DMATMS adsorbed on the bare Co(0001) surface (intact molecule, surface coverage 1.19 nm^-2) was studied in rev-vdW-DF2, where its length of the shortest adsorbate-to-surface N-Co bond equals 2.32 Å.

Within rev-vdW-DF2, Co/Si-terminated CoSi₂(110) with adsorbed NO is found to have a d(N_ads–Co_surf), shortest of 1.66 Å and a length of the N–O bond in the adsorbed state of 1.16 Å.